S in place of Al at the Σ = 7 (321) symmetric tilt grain boundary (tilt axis [-111]) in CsCl-type NiAl, solute replacing Al at 2.1 Å from the GB plane, coverage of 1 atom per 0.92 nm²
functional: r2SCAN
remark: not checked against measurements
segregation energy from substitutional solution in the NiAl bulk (negative when the solute is bound): -0.80 eV